{"formula": "amorphous InGaZnO4 (cooled at 270 K/ps)", "case": "interstitial H (charge 0; as H on metal; nearest metals Zn at 1.7 Å, Zn at 1.7 Å, Zn at 2.6 Å, Zn at 2.7 Å and Zn at 3.0 Å)", "xc": "HSE06 on r²SCAN geometries", "remark": "not checked against measurements; a learned potential made the glass; this form is never the stable one in HSE06", "standard deviation of the full EPR spectrum due to In, Ga and H hyperfine splittings [mT]": 11.8, "root-mean-square width of the entire electron spin resonance spectrum arising from indium, gallium and hydrogen hyperfine interactions (neglecting the nucleus that broadens it most) [mT]": 3.1, "spin delocalization (participation ratio, fraction of the ~170-atom cell)": 0.037}